We ran r2SCAN on K substituting for Y (15-fold site) in Y5Si3 (P63/mcm) (1 in 20) and found that its substitution energy is 2.67 eV.

We ran PBEsol on the point defect Sc_Pd (q = 0) in Mg2Sc2Pd (I4/mmm, #139) (relative to the pure elements, supercell of 25 atoms) and found that its E_form is 2.39 eV.